First-principles data

| crystal | symmetry | theory | remark | ΔEf [eV per atom] | expt. |
|---|---|---|---|---|---|
| rhombohedral In4 S1 Sb4 Zn1 | R3m | PET-OMat-S (machine-learned potential) | - | -0.2 | - |
| monoclinic Ag5 Ga1 Mn2 | P2/m | MS0 | doubtful: it includes the strain energy of another functional's geometry | 0.0 | - |
| Zr2Cr2AlC3 | P63/mmc | DFT (PBEsol) | - | -0.4 | - |
| orthorhombic C1 N2 Nb1 Zr3 | Imm2 | DFT (r2SCAN) | doubtful | -1.3 | - |
| WVRe2Te8 | Imm2 | DFT-LDA | doubtful: it includes the strain energy of another functional's geometry | 0.1 | - |
| KAuS2 | Cmcm | DFT-LDA | doubtful: it includes the strain energy of another functional's geometry | -0.6 | - |
| tetragonal N1 Sc2 Y1 Zn1 | P4/mmm | DFT (r2SCAN) | - | -1.0 | - |
| tetragonal Fe2 Nb1 Ni5 | I4/mmm | PET-OMat-S (machine-learned potential) | - | 0.0 | - |
| 1T-PtS2 | - | SevenNet-l3i5 (machine-learned potential) | doubtful: it includes the strain energy of another functional's geometry | -0.3 | formation enthalpy = -0.376 eV/atom (298 K) |
| Sr2CuF6 | Cmce | DFT (PBEsol) | - | -3.1 | - |
| orthorhombic Ba3 Pb4 | Immm | SCAN+rVV10 | doubtful: it includes the strain energy of another functional's geometry | -0.7 | - |
| tetragonal Ag1 Cd1 Cu1 Se4 Si1 | I-4 | WC | - | -0.3 | - |